Calculations on C2ClNO (P-1, triclinic) (at 1.5 GPa) with N12-SX yield a theoretical bandgap of 4.9 eV.